crystal, space group, case, functional, result
HfSn2SiO8, I-4m2, "Al dopant on a Si site, substitution level 1/4", r²SCAN+D3(BJ)-ATM, total spin moment per cell 1 Bohr magnetons; maximum local spin moment 0.159 Bohr magnetons
Mg5Si3, I4/mcm, -, hybrid DFT (HSE06), N(E) within ~0.4 eV of EF 0.226 states/eV per atom
YBO2Se, Cmc2_1, "(100)-oriented surface, 11.2 Å thick", DFT (r2SCAN), IP 5.33 eV
Ba2IrO4, I4/mmm, "Cs dopant on a Ba site, Cs doping level: 10%", DFT (r2SCAN), N(E) within ~0.4 eV of EF 0.495 states/eV per atom